Simulation summary

ordered SnGe₀.₅Si₁.₅N₄ [Pm, no. 6], +0.75% (001) biaxial strain; DFT (PBEsol) (remark: doubtful); hole mass (harmonic mean over directions): 1.656 m_e